DFT results

crystal & symmetry & theory & result \\
\hline
La3Sr3Ge4 & #38 & r²SCAN & mean Bader basin volume (Sr) 22.5 Å³; mean Bader basin volume (La) 29.8 Å³; mean Bader basin volume (Ge) 35.5 Å³ \\
InAu5Si & #123 & r²SCAN & mean Bader basin volume (Au) 20.1 Å³; mean Bader basin volume (In) 15.7 Å³; mean Bader basin volume (Si) 10.8 Å³ \\
Au3Pd12Mn & #123 & r²SCAN & mean Bader basin volume (Mn) 10.8 Å³; mean Bader basin volume (Pd) 15.3 Å³; mean Bader basin volume (Au) 17.2 Å³ \\
TiInBa2S5 & #36 & r²SCAN+rVV10 & mean Bader basin volume (Ba) 25.5 Å³; mean Bader basin volume (In) 17.7 Å³; mean Bader basin volume (Ti) 11.1 Å³; mean Bader basin volume (S) 29.1 Å³ \\